According to r2SCAN meta-GGA, MnFe3Ni12 in P4/mmm (using the MnPd3Ni12 cell parameters) has a S-wave velocity of the polycrystalline material of 3.296 km/s and a Debye temperature from elastic wave velocities of 481.3 K.